Simulation summary

Rb2LiVI6 in C2/m; r2SCAN+U+rVV10; magnitude of the V spin magnetic moment with spin-orbit coupling 2.02 μ_B
CeRuAl in Pnma; r²SCAN; Bader partial charge averaged over Ce sites 1.19 e; Bader partial charge averaged over Ru sites -2.33 e; Bader partial charge averaged over Al sites 1.14 e
BiNp$_2$O$_9$Tl$_3$ in P-3m1; HSE06; calculated E$_g$^dir 2.70 eV
LaAlO3 in P-1; r2SCAN+SOC; valence-band spin splitting Δ$_v$ 0.00 meV; linear-in-k valence-band spin-splitting parameter 0.00 eV Å; spin splitting of the conduction band 0.00 meV; spin-splitting parameter α of the conduction band 0.00 eV Å
C$_{28}$H$_{24}$Co$_2$N$_6$O$_{12}$ in P-1; r2SCAN+rVV10; conduction-band effective mass at 8° from [1−10] 1.5 m_e; conduction-band effective mass at 7° from [110] 9.3 m_e
Ga$_5$In$_2$Zn$_4$ in P-1; r²SCAN; nearest-neighbour spacing d(Zn–Zn) 2.50 Å; nearest-neighbour spacing d(Ga–Ga) 2.54 Å; shortest Zn–Ga bond length 2.56 Å; shortest In–Ga bond length 2.85 Å
CeNa$_2$Se$_4$Sn in P2/m; r2SCAN+rVV10; magnitude of the Ce spin magnetic moment with spin-orbit coupling 0.78 μ_B; net spin moment μ$_S$ from a spin-orbit calculation 0.78 μB per formula unit
Cs$_2$F$_5$Ga in P4/mmm; r²SCAN; electron effective mass for density of states calculations 0.57 m_e; N$_c$ at 300 K 1.1e+19 cm^-3; energy of the next conduction band above the lowest one 1.77 eV; hole mass 11 m_e; hole DOS mass m$_{dh}$ 7.1 m_e; N$_V$ (300 K) 4.8e+20 cm^-3